{"compound": "the reaction Ir(CH2CHCH2)* → Ir(CH2CHCH)* + H* on Al/Ir-terminated IrAl(110)", "method": "rev-vdW-DF2", "remark": "this method puts whole depositions too far uphill", "reaction energy E_rxn, non-interacting separate adsorbates [eV]": -0.11}
{"compound": "the reactant complex of the gas-phase reaction Mo(MeCp)(CO)2(NO) + Si(NH2)4 → Mo(NH2)(CO)2(NO) + Si(NH2)3(cyclo[C(CH3)CHCHCHCH])", "system": "singlet; second reactant: a molecular model of an amino group; surface modeled: silicon nitride", "method": "ωB97X-D3(BJ)", "ΔS(298 K, 1 bar) relative to separated reactants [J/(mol K)]": -162.1, "q_Hirshfeld (first reactant fragment) [e]": 0.00}
{"compound": "HfO₂ (amorphous, bare surface)", "system": "reaction MoCl5 → MoCl4* + Cl* at a full inhibitor layer of aniline (bound by aniline → C6H6N* + H*; 1.7 per nm²), less one molecule per cell,, 1.19 nm² supercell", "method": "optB88-vdW//r2SCAN+rVV10", "remark": "not checked against measurements; its electronic state is in doubt; one patch of a glass that a learned potential made; the reference layer relaxed to a lower form", "ETS relative to the separated reactants [eV]": -2.31, "activation energy from the adsorbed state [eV]": 0.52}
{"compound": "F on O's site in amorphous In-Ga-Zn oxide (In:Ga:Zn = 4:1:1)", "system": "at an O site originally bonded to Ga at 2.07 Å, In at 2.18 Å, In at 2.19 Å, In at 2.20 Å", "method": "HSE06 (relaxed in HSE06)", "remark": "a learned potential made the glass; not checked against measurements; one site in one model", "(-/+) level's depth below the conduction band minimum [eV]": -1.73}
{"compound": "isolated slab with 5 metal-atom layers built from bulk ferroelectric Pca21 Hf₀.₅Zr₀.₅O₂ in the (111) orientation", "system": "polar axis c, Hf and Zr in alternate planes, with 1 × (O replaced by N on the positive face and H⁺ added on the negative face) per 45 Å² cell", "method": "r2SCAN+rVV10", "remark": "not checked against measurements; sensitive to the arrangement of H; the k-mesh can miss a band edge", "ionization energy (IE) of the surface toward which the polarization points [eV]": 6.63, "ionization energy of the negative polar surface [eV]": 5.92, "EA (positive polar face) [eV]": 2.60, "electron affinity χ of the negatively poled surface [eV]": 1.89, "computed band gap (counting any surface states) [eV]": 4.0}
{"compound": "3C-SiC", "space_group": "F-43m", "system": "Er-for-C substitution, charge state +3, Er relaxed off-center, resembling an interstitial–vacancy pair", "method": "PBEsol", "remark": "from a small supercell, whose images affect the defect strongly", "minimum principal value of the onsite force-constant tensor Φii of the erbium atom [eV/Å²]": 6.8, "intermediate principal value of the onsite force-constant tensor Φii of the erbium atom [eV/Å²]": 17.1, "on-site force constant of Er along the stiffest direction [eV/Å²]": 29.7}
{"compound": "the reaction cyclo[C(CH(CH2)2)CCHC(CH3)(O)CCH]* + O* → cyclo[C(CH(CH)(CH2))CCHC(CH3)(O)CCH]* + OH* on Ru(10-15)", "method": "optB88-vdW//rev-vdW-DF2", "remark": "the same calculation in rev-vdW-DF2 missed its lab check", "Ea relative to separately adsorbed reactants [eV]": 1.53}
{"compound": "layer of PF₃ adsorbed on the nickel/silicon-terminated (010) face of NiSi (indexed with b < a < c)", "system": "surface cell area 1.16 nm²", "method": "harmonic free energies on r2SCAN+rVV10//rev-vdW-DF2", "remark": "not checked against measurements; rough, and ignores reactions", "equilibrium coverage at 300 °C and 10 Pa PF₃ [per nm²]": 0.0, "equilibrium coverage at 400 °C and 10 Pa PF₃ [per nm²]": 0.0}
{"compound": "O vacancy with added N near the interface of orthorhombic Hf0.5Zr0.5O2(100) on amorphous SiO2", "system": "at a depth of 0.3 Å in orthorhombic Hf₀.₅Zr₀.₅O₂, measured from interface 1", "method": "HSE06", "remark": "one site in one model", "total spin magnetic moment (q = +3) [μB]": 2, "shortest bond distance from the N atom, to a neighbouring O, charge state +3 [Å]": 1.209, "net atomic charge on the N atom from IAO population analysis, charge state +3 [e]": -0.17, "largest Hirshfeld atomic magnetic moment, on N, in charge state +3 [μB]": 0.94}
{"compound": "gas-phase DEA reaction NbO₂ + e⁻ → NbO + O⁻", "method": "CCSD(T)//ωB97X-D3(BJ)", "remark": "not checked against measurements; some of this molecule's thresholds have a large triples correction", "thermochemical reaction threshold ΔE(0 K) [eV]": 5.25}
{"compound": "the gas-phase dissociative ionization e⁻ + RuO3 → RuO2 + O⁺ + 2 e⁻", "method": "B2GP-PLYP-D3(BJ)//ωB97X-D3(BJ)", "remark": "not checked against measurements", "thermochemical reaction threshold ΔE(0 K) [eV]": 18.45}
{"compound": "amorphous InGaZnO_x (In/Ga/Zn molar ratio 3/1/2)", "system": "O atom (bonded to 1 In, 1 Ga and 2 Zn at 1.87 to 2.38 Å), pristine structure from quench run 7", "method": "LAK on r2SCAN geometries", "remark": "such values missed their lab check; a learned potential made the glass", "¹⁷O QCC (C_Q) [MHz]": 2.01}
{"compound": "beta-trisilicon tetranitride", "system": "point defect C_Si", "method": "DD-RSH-CAM", "remark": "a charge may not be stable", "emission linewidth at 300 K for hole capture by the -1 charge state [eV]": 0.85}
{"compound": "W(110) with a terrace Cl coverage of 0.9 nm⁻²", "system": "etch step *WOCl2 + *Cl → WOCl3(g) (the W is an adatom, and takes Cl from the terrace), 1.13 nm² surface cell", "method": "r2SCAN+rVV10", "W-Cl separation at the saddle point (bond formed in the reaction) [Å]": 2.74, "W–Cl separation at the saddle point (shortest of 3 bonds broken in the reaction) [Å]": 2.66, "W–Cl separation at the saddle point (longest of 3 bonds broken in the reaction) [Å]": 4.45, "ν_imag of the transition state (lower bound) [1/cm]": 101}
{"compound": "Mo substituting for one Al atom at a depth of 4.9 Å in Al/Sc-terminated Al₃Sc(111)", "method": "r2SCAN+rVV10 on rescaled rev-vdW-DF2 geometries", "remark": "the same calculation in rev-vdW-DF2 missed its lab check on pure metals", "formation energy of substitutional Mo on the Al site (referenced to the elemental solids) [eV]": 1.10}
{"compound": "aqueous half-reaction [VOF3(H2O)2] + H⁺ + e⁻ ⇌ [VF3(OH)(H2O)2]", "method": "LC-ωPBE-D3(BJ)/SMD//B3LYP-D4 with no outer waters", "remark": "the same calculation in ωB97M-V/SMD missed its lab check; the method's mean absolute error on like measurements is 0.44 V", "standard electrode potential vs SHE [V]": 0.89}
{"compound": "a-Ta₂O₅ (4.7 OH/nm²)", "system": "reaction [C4H9O3P]H* + HfCl4 → [C4H9O3P]HfCl3* + HCl at a full inhibitor layer of butylphosphonic acid (bound by BuPO3H2 + OH* → PC4H10O3* + H2O; 4.7 per nm²), surface cell area 1.27 nm², p = 10 Pa", "method": "transition-state theory on r2SCAN+rVV10", "remark": "not checked against measurements; one patch of a glass that a learned potential made; the slab has a lower form; with estimated vibrations", "Arrhenius activation energy for reaction from the adsorbed state (250 °C) [eV]": 0.74, "log10 of the prefactor of the reaction from the adsorbed state in s⁻¹ at 250 °C": 11.4, "log10[k(250 °C)/s⁻¹] for the adsorbed precursor state reacting": 4.3, "log10 of the reaction probability at 250 °C": -8.5}
{"compound": "hydroxylated ZrO₂(-111) in the monoclinic phase, with 4.5 bridging OH/nm²", "system": "tricarbonyl(trimethylenemethane)ruthenium adsorbed on a full inhibitor layer of butanal (bound by butanal + H* → C4H9O*; 3.0 per nm²), less one molecule per cell,, 1.33 nm² supercell", "method": "rev-vdW-DF2//r2SCAN+rVV10", "remark": "not checked against measurements", "non-dissociative adsorption energy (negative if bound) [eV]": -0.78}
{"compound": "nitrogen substituting for oxygen in amorphous indium zinc oxide with In:Zn = 5:1", "system": "oxygen position formerly bound to one zinc (1.93 Å) and two indium atoms (2.10, 2.14 Å)", "method": "DD-PBE0", "remark": "a learned potential made the glass; not checked against measurements, and a related check on crystals missed; a single hole may be bound too weakly; one site in one model", "(0/+) level's depth below the conduction band minimum [eV]": 0.01, "(-/0) level's depth below the conduction band minimum [eV]": 0.22, "(0/+) level relative to the valence band maximum [eV]": 2.53, "(-/0) level relative to the valence band maximum [eV]": 2.32}
{"compound": "a-In-Ga-O (In:Ga = 1:1) containing an H_i defect", "system": "N = 180 atoms, sample 3", "method": "r2SCAN + transition-state theory", "remark": "a learned potential made the glass; the activation energy is too high, to judge by measurements", "defect diffusivity at 100 °C in charge state +1, as log10(D in cm²/s)": -20.0, "defect diffusivity at 200 °C in charge state +1, as log10(D in cm²/s)": -16.0, "defect diffusivity at 300 °C in charge state +1, as log10(D in cm²/s)": -13.4, "defect diffusivity at 400 °C in charge state +1, as log10(D in cm²/s)": -11.5}
{"compound": "added nitrogen atom in amorphous TaN", "system": "mean over cells, at the highest saddle of the easiest endless path", "method": "r2SCAN", "remark": "a learned potential made the glass", "distance from N to the nearest host atom [Å]": 1.95, "coordination number of N": 3}
{"compound": "titanium mononitride(331) slab", "space_group": "Fm-3m", "system": "unreconstructed vicinal with (111) terraces ending in N, minimum-energy edge termination in PBEsol with chemical potentials halfway between their limits, least coordinated site 3-coordinate N, 0.67 N missing per repeat compared with bulk and terraces", "method": "RPBE on rescaled PBEsol geometries", "remark": "not checked against measurements", "surface energy per unit area (chemical potentials midway between the pure elements' limits) [J m⁻²]": 2.5}
{"compound": "D513 Ni2Al3(11-20) / 4 atomic planes of hcp Ru(0001) / D513 Ni2Al3(11-20) junction", "system": "bottom/middle/top, surface cell ratio 2:11:2, ε_max = 3%, in-plane rotation of close-packed rows between adjacent crystals 2° (lower interface), 2° (upper interface)", "method": "PBEsol + Landauer transport", "remark": "the same calculation in r2SCAN missed its lab check on sharp joins of pure metals; an idealized interface", "specific resistance [fΩ m²]": 3.00, "average electron reflection coefficient [%]": 63.7, "G/A (Landauer) [×10¹⁵ S/m²]": 0.2120}
{"compound": "OH-terminated bixbyite In₂O₃(111) with a bridging OH density of 3.4 nm⁻²", "system": "surface In atom (bonded to 5 O; 1.7 Å below the surface's top heavy atom; one of 3 alike)", "method": "r2SCAN ΔSCF on r2SCAN+rVV10 geometries", "remark": "its calibration, in a metal, may not carry over", "In 3d5/2 binding energy (referenced to the vacuum level, calibrated to one measured line) [eV]": 448.78}